DFT results

When monoclinic Br6 H1 Os1 (space group C2/m) is calculated with TPSSh, the theoretical band gap E_g is 1.0 eV.